{"compound": "Ca8Mn3N8", "space_group": "C2/m", "method": "r2SCAN meta-GGA", "heat of formation [eV atom⁻¹]": -0.99}